DFT results

crystal  symmetry  case  theory  result
Ti5GaSn3  P63/mcm  -  r2SCAN  theoretical band gap 0.00 eV
AlSiTe$_3$  P$\bar{3}$1m, no. 162  (0001) slab  r2SCAN+rVV10  ionization energy 5.60 eV
CaGe$_2$Pt$_4$  P4$_2$/mnm, no. 136  (211) slab  r2SCAN  surface energy 1.14 J/m²
CdH$_2$Sc$_2$  I4/mmm, no. 139  -  r2SCAN  magnetic moment 0.00 μB per atom
LiAlAs2O7  C2  -  diffusion Monte Carlo on cohesion (with LDA's fixed nodes)  cohesive energy by diffusion Monte Carlo 4.82 eV per atom
MgCdTe2  P-4m2  -  AFQMC on cohesion (with the RPA's size correction)  cohesive energy by AFQMC 2.68 eV per atom; share of the cohesive energy that comes from correlation 36.8 %
CaN$_3$Ti$_2$  Immm, no. 71  -  r2SCAN  density 4.13 g/cm³; energy above competing phases 27 meV/atom; states at Fermi level 0.42 per eV per atom
Co$_3$Ga$_4$Mn  I4/mmm, no. 139  -  r2SCAN  magnetic moment 0.00 μB per atom
BaO$_4$SiSr  P2$_1$/m, no. 11  -  AFQMC on cohesion (with the RPA's size correction)  cohesive energy by AFQMC 6.02 eV per atom; share of the cohesive energy that comes from correlation 32 %
C15H14ON2  P-1  -  G₀W₀@r2SCAN  theoretical excess of the least direct gap over the band gap by G0W0, before the exciton 0.00 eV
Ca$_5$S$_8$Y$_3$  R$\bar{3}$m, no. 166  -  r2SCAN  shear modulus 50 GPa; Young's modulus 123 GPa
Nb2MoO8  P1  -  HSE06  theoretical band gap 3.48 eV